Calculated properties

| compound | system | functional | remark | result |
|---|---|---|---|---|
| aniline adsorbed on bare C54-TiSi2(001) | coverage 0.64 per nm², intact | optB88-vdW | the thin slab distorts; the surface is metastable, as it has a lower form; a bond of the surface opens | shortest bond from adsorbate N to surface Ti 2.32 Å |
| pyridine adsorbed on bare TiN(100) | molecular adsorbate, areal density 0.86 nm⁻² | rev-vdW-DF2 | - | shortest bond from adsorbate N to surface Ti 2.08 Å |
| NO/r-TiO2(110) (clean) | molecular adsorbate, areal density 0.87 nm⁻² | r2SCAN+rVV10 | - | shortest bond from adsorbate N to surface Ti 2.45 Å; largest change in N-O bond length on adsorption -0.010 Å |
| N2/TiSi(210) adsorption system (Si-terminated surface, crystal axes chosen so that b < c < a) | - | rev-vdW-DF2 | - | shortest bond from adsorbate N to surface Ti 2.15 Å; N-N bond length within the adsorbate 1.11 Å |
| pyridine on clean Ti(0001) | molecular adsorbate, areal density 0.84 nm⁻² | rev-vdW-DF2 | the program warned about an electronic state | shortest bond from adsorbate N to surface Ti 2.09 Å |